Calculated properties

We ran r2SCAN meta-GGA on H|Ge1Si2|CN at +2.9% strain with 11.5×10¹² electrons per cm² and found that its Stark shift ΔEg is 15 meV, its gate voltage is 1.65 V and its CET is 1.75 nm.
When H|Ge2|CH3 at −2.5% strain with 12×10¹² electrons per cm² is calculated with Quantum ESPRESSO (PBE, charged gate), the Stark shift ΔEg is -24 meV, the gate voltage is 2.53 V and the CET is 1.84 nm.